DFT results

h-boron nitride, +2% uniaxial strain along [1-100], other dimensions held / LDA / energy relative to the unstrained cell 9.418 meV/atom / uniaxial stress, positive in tension 17.57 GPa
ordered SnGe$_{0.5}$Si$_{1.5}$N$_4$ (space group Pm), -2% biaxial strain in the (001) plane / MACE-MPA-0 (machine-learned potential) / energy relative to the unstrained cell 6.866 meV/atom / mean in-plane stress, positive in tension -4.269 GPa
beta1-NiZn, +1.5% uniaxial strain along [100] / PET-OMat-S (machine-learned potential) / energy relative to the unstrained cell 0.825 meV/atom / uniaxial stress, positive in tension 1.409 GPa
Cs$_2$LiSbBr$_6$ (space group Amm2), +1.5% shear strain between [001] and [100] / PBE / energy relative to the unstrained cell 0.099 meV/atom / shear stress 0.071 GPa